{"compound": "Ta48Al12N40 (amorphous)", "system": "generated by melt quenching", "method": "r²SCAN on PBEsol geometries", "remark": "a learned potential made the glass", "N(EF) [states/(eV atom)]": 0.34}
{"compound": "indium zinc oxide (amorphous, 1 In per 2 Zn)", "system": "In atom (bonded to 4 O and 1 H; to 5 O without the defect; 2.33 Å from the defect) at an O vacancy holding one H (charge +1; as H on metal; the missing O was bonded to 2 In and 1 Zn; nearest metals Zn at 1.8 Å, In at 2.0 Å, In at 2.3 Å, In at 3.2 Å and Zn at 3.5 Å)", "method": "LAK on r²SCAN geometries", "remark": "such values missed their lab check, which had only other elements; a learned potential made the glass", "¹¹⁵In quadrupolar coupling constant C_Q [MHz]": 160}
{"compound": "indium gallium oxide (amorphous, 1 In per 2 Ga)", "system": "Ga atom (bonded to 5 O at 1.88 to 2.17 Å), melt-quench model no. 5, without defects", "method": "DFT-r2SCAN", "remark": "such values missed their lab check; a learned potential made the glass", "C_Q(⁷¹Ga) [MHz]": 24.9, "electric field gradient asymmetry parameter": 0.30}
{"compound": "hexagonal La2O3", "space_group": "P-3m1", "system": "C on O's site, charge 0, spin 1, on the O site with 6 La at a mean 2.73 Å, about C2h symmetry, nucleus: C with 6 La at 2.79 to 2.80 Å and 6 O at 3.13 to 3.20 Å, part of the defect and with the most spin", "method": "DFT-HSE06", "smallest-magnitude principal value of the ¹³C hyperfine tensor [MHz]": 40.0, "middle principal component of the carbon-13 HFC tensor (ordered by magnitude) [MHz]": 43.0, "principal ¹³C hyperfine coupling constant of largest magnitude [MHz]": -50.9, "core-polarization contribution to the ¹³C isotropic hyperfine coupling constant [MHz]": -73.7}
{"compound": "Mo at one N site 0.8 Å deep in the N-terminated ε-TaN(10-11) slab", "system": "relaxed Mo position: off-site", "method": "rev-vdW-DF2", "perpendicular height of molybdenum measured from the outermost atoms of the clean surface [angstrom]": 0.36, "distance of Mo from the ideal lattice position [angstrom]": 1.28, "Mo–N NN distance [angstrom]": 2.16, "Mo–Ta NN distance [angstrom]": 2.54, "Bader charge on Mo [e]": -0.25, "largest shift in a host atom's position [angstrom]": 0.19}
{"compound": "C_O-H complex near the amorphous Al2O3/bixbyite In2O3(001) interface", "system": "0.4 Å into the a-Al2O3 from interface 1", "method": "DFT-HSE06", "remark": "one site in one model; one charge is only metastable; includes a wider rearrangement of the stack; this method missed its lab check", "E(+3/+2) − EV in bixbyite In2O3 [eV]": 3.00, "E(+2/+1) − EV in bixbyite In2O3 [eV]": 2.84}
{"compound": "bare GaAs(110)", "system": "surface As atom (bonded to 3 Ga, and to Hf of the adsorbate; 0.1 Å below the adsorbate-free surface's top heavy atom) beside intact adsorbed Hf(NMe2)4, coverage 0.74 per nm²", "method": "PBEsol ΔSCF on r²SCAN+rVV10 geometries", "remark": "its lab check passed, but had no case like this", "As 3d5/2 core-level shift with respect to the substrate line [eV]": -0.33}
{"compound": "reaction SiCl* + H* → HCl* + Si* on Si-terminated tetragonal WSi2(112) precovered with 14.5 O per nm²", "system": "supercell area of 1.24 nm²", "method": "optB88-vdW//rev-vdW-DF2", "remark": "the same calculation in rev-vdW-DF2 missed its lab check on clean surfaces' barriers; the layer has a lower arrangement that the search missed; the barrier may be too high, as the path starts above the reactants' lowest state; the surface itself rearranges; the layer rearranges into a higher form than its reference, and a lower one may exist; may include a further rebuilding of the surface; the clean surface was searched harder than the layer", "ETS(covered) − ETS(clean), both relative to the gas phase [eV]": 1.74}
{"compound": "monoclinic ZrO2", "system": "Si on the Zr site paired with H in an interstitial position, charge 0, spin 1/2, about C1 symmetry, nucleus: O with 1 Si at 1.64 Å and 2 Zr at 2.16 to 2.17 Å, 1.64 Å from the atom with the most spin", "method": "r²SCAN on HSE06 geometries", "remark": "this charge is never the stable one; in a test radical the isotropic part was over 25% off the all-electron value", "isotropic ¹⁷O hyperfine constant A_iso [MHz]": -15.1, "uniaxial hyperfine constant b of the oxygen-17 nucleus (A∥ = a + 2b) [MHz]": -6.19}
{"compound": "α-Ga2O3 (R-3c) with Ce on 3.12% of the Ga sites (1.3×10²¹ cm⁻³)", "system": "periodic array of neutral dopants, at the undoped r2SCAN lattice, no spin-orbit coupling", "method": "HSE06 on r²SCAN geometries", "remark": "not checked against measurements; the valence band edge is ill-defined", "calculated mean energy of the second-lowest majority-spin impurity band in the gap above the valence band edge [eV]": 3.71, "calculated second-lowest majority-spin in-gap impurity band bottom above the VBM [eV]": 3.71, "calculated top of the second-lowest majority-spin impurity band in the gap above the valence band edge [eV]": 3.71, "occupancy of the second-lowest majority-spin band of impurity states in the forbidden gap [%]": 100, "Ce projection of the second majority-spin impurity band up from the bottom of the gap [%]": 98, "projection of the second-lowest majority-spin in-gap impurity band onto the atoms adjacent to Ce [%]": 1}
{"compound": "the aqueous cleavage of the Ge-N bond of Ge(OH)3-NHGeH3 (a cluster model of germanium oxynitride) by H2O2 (keeping its O-O bond)", "system": "3 further explicit waters, etchant at 1 mol/L, an alternative to the lowest path found, associative path", "method": "PBE0-D3(BJ)/SMD//B3LYP-D4", "remark": "this method missed its lab check", "Δ‡G at 25 °C (greatest increase from the reactants or any preceding local minimum) [kJ/mol]": 57.0}
{"compound": "fluorinated monoclinic HfO2(-111) surface (18.3 F/nm²)", "system": "surface Hf atom (bonded to 3 O and 4 F, and to N of the adsorbate; 2.1 Å below the adsorbate-free surface's top heavy atom) beside intact adsorbed NH3, at a coverage of 0.76/nm²", "method": "r²SCAN+rVV10", "remark": "the surface is metastable, as it has a lower form; a bond of the surface opens", "shortest Hf-O bond distance [angstrom]": 1.96, "largest bonded Hf–O distance [angstrom]": 2.30, "shortest Hf-F bond distance [angstrom]": 2.05, "largest bonded Hf–F distance [angstrom]": 2.38, "hafnium–nitrogen bond distance to the adsorbate [angstrom]": 2.36}
{"compound": "F- and NH-containing amorphous Si3N4 after atomic rearrangement", "system": "one impact of a neutral 25 eV He atom, polar angle 0°, aim 0.1 Å from highest Si, trajectory clearing F at 0.6 Å above the top by 0.69 Å and Si at 0.8 Å below the top by 0.10 Å, T_slab = 0 K, at F_max on the projectile", "method": "PBEsol on r²SCAN geometries", "remark": "not checked against measurements; one trajectory, not a mean; a learned potential made the glass", "potential energy relative to the slab at rest and the projectile at infinity [eV]": 11.18}
{"compound": "the reaction Al(C2H5)2(dmap)* → Al(C2H5)2* + dmap* on Al/Cu-terminated η2-CuAl(001) (axes b < c < a)", "system": "dmap: 1-dimethylamino-2-propoxide", "method": "harmonic transition-state theory on RPBE//rev-vdW-DF2", "remark": "no saddle was found on the path", "log₁₀ of the forward rate constant kf (s⁻¹) at 200 °C": 6.9, "log₁₀ of the forward rate constant kf (s⁻¹) at 300 °C": 8.3, "log₁₀ of the forward rate constant kf (s⁻¹) at 400 °C": 9.3, "log10 kb (s⁻¹ per site, unit coverages) at 300 °C": 8.7, "log10 of the reactive sticking probability at 300 °C": -8.9}
{"compound": "SiHMe3 adsorbed on fluorinated bixbyite In2O3(111), with 3.4 bridging F per nm²", "system": "intact molecule, surface coverage 0.56 nm^-2", "method": "r²SCAN+rVV10", "remark": "not checked against measurements; at best metastable, as a reacted form is lower in r2SCAN+rVV10", "E_slab+ads − E_slab − E_ads,free [eV]": -0.88}
{"compound": "the reaction Mo((CH3)3CN)2Cl2* + Zn* → Mo((CH3)3CN)2Cl* + ZnCl* on Mo(110) precovered with 14.3 Zn per nm²", "system": "1.75 nm² cell", "method": "rev-vdW-DF2", "remark": "this method missed its lab check on clean surfaces' barriers; the clean surface was searched harder than the layer", "ETS(covered) − ETS(clean), both relative to the gas phase [eV]": 4.18}